First-principles data

Task: estimate the r2SCAN result for a Zn atom (neighbours O at 1.88, 1.99 and 2.01 Å; nearest metal Ga at 2.70 Å; 1.94 Å from the defect) at an O vacancy with one H 3.4 Å away (charge 0; as H on metal; the missing O was bonded to 1 Ga and 3 Zn; the metals nearest to the vacant site are Ga at 1.6 Å, Zn at 1.9 Å, Zn at 2.4 Å, Zn at 2.5 Å and Zn at 3.3 Å) in amorphous GaZnO_x (Ga/Zn = 1/5) (remark: a learned potential made the glass; the structure isn't a minimum in HSE06; this form is never the stable one in HSE06).
Answer: s-projected atomic spin population (PAW sphere) 0.030 electrons, atomic p spin population (PAW sphere) 0.046 electrons and atomic d spin population ρ_d within the PAW radius 0.017 electrons

Q: What does r2SCAN give for an In atom (neighbours O at 2.10, 2.11 and 2.19 Å; nearest metal Ga at 3.35 Å; 2.1 Å from the defect) with the most spin in its sphere at an O vacancy holding one H (charge 0; as H on metal; the missing O was bonded to 2 In and 1 Zn; nearest metals In at 2.1 Å, Zn at 2.2 Å, In at 2.4 Å, Ga at 3.1 Å and Ga at 3.8 Å) in amorphous InGaZnO4 of low density (4.75 g/cm³) (remark: a learned potential made the glass; it may ionize in a larger cell; this form is never the stable one in HSE06)?
A: The s-projected atomic spin population (PAW sphere) is 0.214 electrons, the atomic p spin population (PAW sphere) is 0.077 electrons and the atomic d spin population ρ_d within the PAW radius is -0.002 electrons.

Task: estimate the r2SCAN result for an O atom (neighbours Ga at 1.86 Å (which has 4 O), Zn at 1.90 Å (4 O), Ga at 1.98 Å (4 O); 2.57 Å from the defect) at an O vacancy (charge +1; the missing O was bonded to 2 Ga and 1 Zn; nearest metals Ga at 1.7 Å, Ga at 2.5 Å, Zn at 2.6 Å, Ga at 2.9 Å and Ga at 3.5 Å) in amorphous multicomponent oxide with In, Ga and Zn cations in a mole ratio of 1:4:1 (remark: a learned potential made the glass; it may ionize in a larger cell; this form is never the stable one in HSE06).
Answer: s-projected atomic spin population (PAW sphere) 0.013 electrons and atomic p spin population (PAW sphere) 0.035 electrons

Task: estimate the r2SCAN result for an In atom (neighbours O at 2.00, 2.06, 2.08 and 2.09 Å; nearest metal Zn at 3.03 Å; 2.82 Å from the defect) at an O vacancy with one H 3.5 Å away (charge 0; as H on metal; the missing O was bonded to 3 In; the metals nearest to the vacant site are In at 2.0 Å, In at 2.3 Å, In at 2.5 Å, In at 2.8 Å and Zn at 3.4 Å) in amorphous multicomponent oxide with In, Ga and Zn cations in a mole ratio of 5:1:6 (remark: a learned potential made the glass; it may ionize in a larger cell; this form is never the stable one in HSE06).
Answer: s-projected atomic spin population (PAW sphere) 0.002 electrons, atomic p spin population (PAW sphere) 0.001 electrons and atomic d spin population ρ_d within the PAW radius 0.002 electrons

Task: estimate the HSE06 on r2SCAN geometries result for a Ga atom (neighbours O at 1.86, 1.91 and 1.92 Å; nearest metal Ga at 2.92 Å; 2.04 Å from the defect) with the most spin in its sphere at an O vacancy holding one H (charge 0; as H on metal; the missing O was bonded to 2 Ga and 1 Zn; nearest metals Ga at 1.8 Å, Ga at 2.0 Å, Zn at 2.4 Å, Ga at 3.6 Å and Ga at 3.6 Å) in amorphous GaZnO_x (Ga/Zn = 2/1) (remark: a learned potential made the glass; it may ionize in a larger cell; this form is never the stable one in HSE06).
Answer: s-projected atomic spin population (PAW sphere) 0.211 electrons, atomic p spin population (PAW sphere) 0.117 electrons and atomic d spin population ρ_d within the PAW radius 0.001 electrons

Q: What does r2SCAN give for an O atom (neighbours Ga at 1.91 Å (which has 5 O), Ga at 2.14 Å (3 O), In at 2.16 Å (5 O), In at 2.26 Å (5 O); 3.78 Å from the defect) at an O vacancy holding one H (charge 0; as H on metal; the missing O was bonded to 2 Ga and 1 Zn; nearest metals Ga at 1.7 Å, Ga at 1.9 Å, Zn at 2.6 Å, Ga at 3.0 Å and Ga at 3.2 Å) in amorphous In-Ga-Zn oxide (In:Ga:Zn = 1:2:1) (remark: a learned potential made the glass; it may ionize in a larger cell; this form is never the stable one in HSE06)?
A: The s-projected atomic spin population (PAW sphere) is 0.008 electrons and the atomic p spin population (PAW sphere) is 0.038 electrons.

Q: What does LAK on r2SCAN geometries give for an H atom (neighbours Ga at 1.54 Å (which has 3 O); nearest O at 2.86 and 2.87 Å) at an O vacancy holding one H (charge 0; as H on metal; the missing O was bonded to 3 Ga; nearest metals Ga at 1.6 Å, Ga at 1.8 Å, Ga at 2.3 Å, Ga at 3.3 Å and Ga at 3.7 Å) in amorphous Ga2O3 (remark: a learned potential made the glass; this form is never the stable one in HSE06)?
A: The s-projected atomic spin population (PAW sphere) is 0.026 electrons.

Task: estimate the r2SCAN result for an O atom (neighbours Ga at 2.03 Å (which has 5 O), In at 2.07 Å (4 O), In at 2.10 Å (5 O), In at 2.29 Å (6 O); 3.58 Å from the defect) at an O vacancy holding one H (charge 0; as H on metal; the missing O was bonded to 4 In; nearest metals In at 1.9 Å, In at 2.0 Å, In at 2.5 Å, In at 2.9 Å and In at 4.1 Å) in amorphous In-Ga-Zn oxide (In:Ga:Zn = 10:1:1) (remark: a learned potential made the glass; it may ionize in a larger cell; this form is never the stable one in HSE06).
Answer: s-projected atomic spin population (PAW sphere) 0.004 electrons and atomic p spin population (PAW sphere) 0.041 electrons